DD-PBE0 on HSE06 geometries gives a nearest-neighbor F_i–Ti_Si pair in 4H-carborundum in P6_3mc, no. 186 (4H polytype, charge 0, spin 1/2, on the quasi-cubic site of Si, about Cs symmetry, nucleus: C with 4 Si at 1.86 to 1.89 Å, 3.86 Å from the atom with the most spin, mean of 2 alike) (remark: this charge is never the stable one) an isotropic HFCC for ¹³C of 17.4 MHz, a ¹³C anisotropic hyperfine parameter b (A∥ = a + 2b) of 0.82 MHz and a spin density integrated over the atom's Voronoi cell of 0.009 electrons.